DFT results

r2SCAN+rVV10 run on La-doped wurtzite AlN with La on 8.33% of cation sites, filling adjacent (0001) planes one after another, no applied stress or strain, modeled with an Al44La4N48 cell finished: longitudinal sound velocity v33^D = 9.66 km s⁻¹
DFT (r2SCAN) run on wurtzite AlN doped with In (16.7% of all cation sites), with the dopants restricted to alternating c-planes, no applied stress or strain, modeled with an Al40In8N48 cell finished: longitudinal sound velocity v33^D = 9.64 km s⁻¹
DFT (r2SCAN) run on O-doped wurtzite AlN with O on 6.25% of anion sites and charge-compensating vacancies on 2.08% of cation sites, epitaxial (0001) film, in-plane biaxial strain of 0%, Al47N45O3 supercell (remark: not checked against measurements) finished: longitudinal sound velocity v33^D = 10.97 km s⁻¹
DFT (r2SCAN) run on wurtzite Al0.75Sc0.25N with O on 6.25% of the anion sites and compensating vacancies on 2.08% of the cation sites, stress-free, one quasi-random Al35Sc12N45O3 cell finished: longitudinal sound velocity v33^D = 9.37 km s⁻¹
DFT (r2SCAN) run on AlN (wurtzite), Zn content 16.7% and Ta content 8.33% of cation sites, zero pressure, one Al36Zn8Ta4N48 SQS finished: longitudinal sound velocity v33^D = 8.71 km s⁻¹
r2SCAN+rVV10 run on B4 Zn0.67Mg0.33O with 2.08 uncompensated O vacancies per 100 O sites, zero pressure, one Zn32Mg16O47 SQS (remark: not checked against measurements) finished: longitudinal sound velocity v33^D = 6.71 km s⁻¹
hybrid DFT (HSE06) run on wz-Ga0.75Sc0.25N with a cation-site Gd concentration of 8.33%, zero pressure, one Ga32Sc12Gd4N48 SQS (remark: not checked against measurements) finished: longitudinal sound velocity v33^D = 6.77 km s⁻¹
r2SCAN+rVV10 run on Al0.75Sc0.25N (wurtzite), Ca content 8.33% and Zr content 8.33% of cation sites, zero pressure, one Al28Sc12Zr4Ca4N48 SQS finished: longitudinal sound velocity v33^D = 8.27 km s⁻¹
DFT-LDA run on wz-GaN with a cation-site Lu concentration of 33.3%, (0001) epitaxial film, -3% biaxial strain, alloy modeled by one Ga32Lu16N48 SQS (remark: not checked against measurements) finished: longitudinal sound velocity v33^D = 6.03 km s⁻¹
DFT (PBEsol) run on wz-AlN with a cation-site Lu concentration of 16.7%, (0001) epitaxial film, +2% biaxial strain, alloy modeled by one Al40Lu8N48 SQS (remark: not checked against measurements) finished: longitudinal sound velocity v33^D = 7.68 km s⁻¹
DFT (PBEsol) run on wz-ZnO with a cation-site Mg concentration of 50%, (0001) epitaxial film, +1% biaxial strain, alloy modeled by one Zn24Mg24O48 SQS (remark: not checked against measurements) finished: longitudinal sound velocity v33^D = 6.65 km s⁻¹
r2SCAN+rVV10 run on AlN (wurtzite), Mg content 12.5% and Si content 12.5% of cation sites, zero pressure, one Al36Mg6Si6N48 SQS finished: longitudinal sound velocity v33^D = 10.83 km s⁻¹
DFT (PBEsol) run on AlN (wurtzite), Ca content 16.7% and Hf content 16.7% of cation sites, (0001) epitaxial film, -3% biaxial strain, alloy modeled by one Al32Ca8Hf8N48 SQS (remark: not checked against measurements) finished: longitudinal sound velocity v33^D = 7.65 km s⁻¹
hybrid DFT (HSE06) run on wurtzite Zn0.67Mg0.33O with uncompensated vacancies on 4.17% of the O sites, stress-free, one quasi-random Zn32Mg16O46 cell (remark: not checked against measurements) finished: longitudinal sound velocity v33^D = 6.45 km s⁻¹
DFT-LDA run on wz-Al0.67Sc0.33N with a cation-site B concentration of 16.7%, (0001) epitaxial film, -1% biaxial strain, alloy modeled by one Al24Sc16B8N48 SQS (remark: not checked against measurements) finished: longitudinal sound velocity v33^D = 8.49 km s⁻¹
DFT-LDA run on wurtzite GaN with Hf on 18.8% of the cation sites and compensating vacancies on 6.25% of the cation sites, stress-free, one quasi-random Ga36Hf9N48 cell (remark: not checked against measurements) finished: longitudinal sound velocity v33^D = 5.54 km s⁻¹
DFT-LDA run on GaN (wurtzite), Be content 8.33% and Sn content 8.33% of cation sites, zero pressure, one Ga40Be4Sn4N48 SQS (remark: not checked against measurements) finished: longitudinal sound velocity v33^D = 7.94 km s⁻¹
r2SCAN+rVV10 run on wz-Al0.75Sc0.25N with a cation-site B concentration of 8.33%, (0001) epitaxial film, +1% biaxial strain, alloy modeled by one Al32Sc12B4N48 SQS (remark: not checked against measurements) finished: longitudinal sound velocity v33^D = 9.19 km s⁻¹
DFT-LDA run on wz-GaN with a cation-site La concentration of 33.3%, (0001) epitaxial film, 0% biaxial strain, alloy modeled by one Ga32La16N48 SQS (remark: not checked against measurements) finished: longitudinal sound velocity v33^D = 5.85 km s⁻¹
hybrid DFT (HSE06) run on AlN (wurtzite), Mg content 8.33% and Ta content 4.17% of cation sites, zero pressure, one Al42Mg4Ta2N48 SQS finished: longitudinal sound velocity v33^D = 9.88 km s⁻¹
DFT (r2SCAN) run on wurtzite Al0.67Sc0.33N with La on 16.7% of the cation sites, (0001) film at -2% biaxial strain, one quasi-random Al24Sc16La8N48 cell (remark: not checked against measurements) finished: longitudinal sound velocity v33^D = 7.53 km s⁻¹
r2SCAN+rVV10 run on wz-GaN with a cation-site Gd concentration of 4.17%, zero pressure, one Ga46Gd2N48 SQS (remark: not checked against measurements) finished: longitudinal sound velocity v33^D = 7.75 km s⁻¹
r2SCAN+rVV10 run on GaN (wurtzite), Sr content 25% and Hf content 25% of cation sites, zero pressure, one Ga24Sr12Hf12N48 SQS (remark: not checked against measurements) finished: longitudinal sound velocity v33^D = 4.86 km s⁻¹
DFT (PBEsol) run on wz-Al0.67Sc0.33N with a cation-site Ga concentration of 25%, zero pressure, one Al20Sc16Ga12N48 SQS finished: longitudinal sound velocity v33^D = 7.76 km s⁻¹